First-principles data

Calculations on Cs$_{2}$Y$_{2}$NpSe$_{6}$ [C2/m] with r2SCAN+rVV10 yield a formation energy from the elements of -1.94 eV/atom.

Calculations on NaAg2BiO4 [P4/nmm] with DFT (r2SCAN) yield a V$_{zz}$(Na) of 0.70 ×10²¹ V/m², a quadrupole asymmetry parameter for sodium of 0.00, a size of the Na NMR quadrupolar coupling C$_{Q}$ of 1.77 MHz, a highest Na NQR frequency of 0.884 MHz, a V$_{zz}$(Ag) of 11.9 ×10²¹ V/m² and a quadrupole asymmetry parameter for silver of 0.65.

Calculations on Ba3In2GeSi [Imm2] with DFT (r2SCAN) yield an average partial charge on barium by Bader partitioning of 1.20 e, an average partial charge on indium by Bader partitioning of -0.44 e, an average partial charge on germanium by Bader partitioning of -1.36 e and an average partial charge on silicon by Bader partitioning of -1.35 e.

With r2SCAN+rVV10, we obtain for NaTlSrI$_{4}$ [Imma] a formation energy from the elements of -1.41 eV/atom.

Calculations on Bi₂CeLi₃ [P3̄m1, No. 164] with DFT (r2SCAN) yield a convex hull distance ΔE$_{hull}$ of 0.0 meV per atom, a cohesive energy of 3.06 eV/atom, a crystallographic density D$_{x}$ of 6.62 g cm⁻³ and a SOC-corrected formation energy of -0.826 eV/atom.

With r2SCAN+rVV10, we obtain for CsRb$_{2}$InCl$_{6}$ [P2$_{1}$/c] an indium 5p occupation number per atom of 1.4, a chlorine 3p occupation number per atom of 5.6 and a Cl 3p-band center vs. VBM (occupied states) of -0.88 eV.

Calculations on ZrTi3Sb2P2 [P3m1] with DFT (r2SCAN) yield an ε$_{1}$ at 633 nm of 5.0 and a dielectric loss factor ε″ at 633 nm wavelength of 16.

With DFT (r2SCAN), we obtain for LaNiRhSnAs [P4/nmm] a V$_{zz}$(La) of -5.88 ×10²¹ V/m², a quadrupole asymmetry parameter for lanthanum of 0.00, a size of the La NMR quadrupolar coupling C$_{Q}$ of 29.3 MHz, a highest La NQR frequency of 6.27 MHz, a V$_{zz}$(Ni) of -1.75 ×10²¹ V/m² and a quadrupole asymmetry parameter for nickel of 0.00.